Calculated properties

Calculations on GeBiInTe4 (I-4m2, #119) with PET-OMAD-S (machine-learned potential) yield a V/N of 30.7 Å^3/atom.